K2MnS2 (space group Ibam)
functional: r2SCAN+rVV10
net magnetization: 0.00 μ_B/atom

Li2BaSrH6 (space group Fm-3m)
functional: HSE06
net magnetization: 0.00 μ_B/atom

holmium orthovanadate (space group I4_1/amd)
functional: r2SCAN
remark: 4f moments left out
net magnetization: 0.00 μ_B/atom

CaGa2H2 (space group P-3m1)
functional: r2SCAN
net magnetization: 0.00 μ_B/atom

Ti2GaN (space group P63/mmc)
functional: r2SCAN+rVV10
net magnetization: 0.00 μ_B/atom

Nd8Cr7RhO24 (space group P-1)
functional: r2SCAN+U
remark: 4f moments left out
net magnetization: 0.07 μ_B/atom

La11ScIn20O48 (space group F222)
functional: HSE06
net magnetization: 0.00 μ_B/atom

NaAg7Al8O16 (space group P-6m2)
functional: HSE06
net magnetization: 0.00 μ_B/atom

Ag8Zn4In (space group C2/m)
functional: r2SCAN
net magnetization: 0.00 μ_B/atom

YB2C2 (space group P4/mbm)
functional: r2SCAN+rVV10
net magnetization: 0.00 μ_B/atom

BaBi2O6 (space group P-31m)
functional: r2SCAN+rVV10
net magnetization: 0.00 μ_B/atom

Mg2HgS3 (space group Fdd2)
functional: HSE06
net magnetization: 0.00 μ_B/atom

Zr4CuGe (space group I422)
functional: r2SCAN
net magnetization: 0.00 μ_B/atom

MgZr5In3 (space group P6_3/mcm)
functional: r2SCAN
net magnetization: 0.00 μ_B/atom

Sc15VC8 (space group P3m1)
functional: r2SCAN
net magnetization: 0.07 μ_B/atom

Bi4InTe7 (space group P-3m1)
functional: PBEsol
net magnetization: 0.00 μ_B/atom

indium gallium zinc oxide (space group C2/m)
functional: r2SCAN
net magnetization: 0.00 μ_B/atom

Mg7NiO8 (space group P4/mmm)
functional: r2SCAN
net magnetization: 0.00 μ_B/atom

ordered CdSn0.5Ge0.5N2 (space group Pmn2_1)
functional: HSE06
net magnetization: 0.00 μ_B/atom

Ba3FeNb2O9 (space group P-3m1)
functional: r2SCAN
remark: the magnetic order is undecided
net magnetization: 0.27 μ_B/atom

AgAlSnS4 (space group P4_322)
functional: r2SCAN
net magnetization: 0.00 μ_B/atom

Ca7Ce8Re8InH48 (space group F-43m)
functional: r2SCAN
remark: the magnetic order is undecided
net magnetization: 0.07 μ_B/atom

Co16Ru47Cu (space group Cm)
functional: r2SCAN
net magnetization: 0.00 μ_B/atom

Cs2PdI6 (space group I4/mmm)
functional: HSEsol
net magnetization: 0.00 μ_B/atom